interstitial O near the interface of amorphous HfO2 on amorphous SiO2, 4.0 Å into the amorphous SiO2 from interface 1, bonded to 2 O at charge +2, bonded to 3 Hf at charge -2 by HSE06 (remark: one site in one model; its depth differs with its charge; this method missed its lab check) => ε(+2/+1) − E_VBM, a-HfO2 0.82 eV, conduction band minimum of amorphous HfO2 minus the (+2/+1) charge transition level 4.73 eV, ε(+2/+1) − E_VBM, a-SiO2 1.61 eV, conduction band minimum of amorphous SiO2 minus the (+2/+1) charge transition level 5.86 eV
O vacancy with 2 added F atoms near the amorphous HfO2/amorphous Al2O3 interface, 0.1 Å into the amorphous Al2O3 from interface 1 by HISS (remark: one site in one model; a metastable level in HSE06; includes a wider rearrangement of the stack; involves a charge at which the stack's own anions bond to each other; its depth differs with its charge; the same calculation in HSE06 missed its lab check) => ε(+2/+1) − E_VBM, a-HfO2 2.09 eV